Calculated properties

1. Ti3WP6O24 (R3): r2SCAN mean Bader charge on titanium atoms 2.49 e, mean Bader charge on tungsten atoms 3.29 e, mean Bader charge on phosphorus atoms 3.92 e, mean Bader charge on oxygen atoms -1.43 e
2. Fr3LaCl6 (P42/m): r²SCAN+rVV10 cell volume per atom 36 Å³ per atom
3. Zn3MgY (Cmcm): r2SCAN reflectance (λ = 450 nm) 53 %, reflectance (λ = 550 nm) 63 %, reflectance (λ = 633 nm) 66 %, reflectance (λ = 650 nm) 67 %
4. ZnPt6Sb (Fm-3m): r2SCAN cell volume per atom 16 Å³ per atom
5. SrPd(PO4)2 (C2/c): r2SCAN splitting of the top two valence bands 0.12 eV
6. Mn2OF3 (C2/m): r²SCAN+U average volume of manganese atoms by Bader partitioning 9.0 Å^3, average volume of oxygen atoms by Bader partitioning 14.5 Å^3, average volume of fluorine atoms by Bader partitioning 13.3 Å^3
7. Ir2Ba5O9 (P321), Mössbauer hyperfine parameters of 193Ir: r2SCAN site-averaged isomer shift δ_IS (rel. to Ir metal) -0.89 mm/s
8. ordered Rb0.5Na0.5ZnSb (P-3m1): r²SCAN+rVV10 E_above_hull 3 meV atom⁻¹, E_coh per atom 2.26 eV/atom, calculated density 4.65 g/cm3, formation enthalpy with spin-orbit coupling -0.444 eV/atom